DFT results

| crystal | space group | case | theory | D(E) averaged from about 0.4 eV below to about 0.4 eV above EF [states/eV per atom] |
|---|---|---|---|---|
| tetragonal Ag4CaSr3 | P4/mmm, no. 123 | Pb substitutional on Ag (Pb_Ag), 1-in-16 replacement | SOGGA | 0.649 |